DFT results

compound, case, method, remark, core-level Ta 4f7/2 binding-energy shift (relative to the substrate's own line) [eV], initial-state part of the Ta 4f7/2 shift (relative to the substrate's own line) [eV], final-state (screening) part of the Ta 4f7/2 shift (relative to the substrate's own line) [eV]
"bare θ-TaN(0001), ending in Ta", "surface Ta atom (bonded to 3 N, and to Cl of the adsorbate; level with the adsorbate-free surface's top heavy atom; one of 6 alike) beside reacted MoCl5 (split into Cl2Mo (on Ta) and 3 × Cl (on Ta)), surface coverage 1.12 nm⁻²", r²SCAN ΔSCF on r²SCAN+rVV10 geometries, "its lab check passed, but had no case like this; the surface is metastable, as it has a lower form; other products may be lower", -0.59, -0.20, -0.39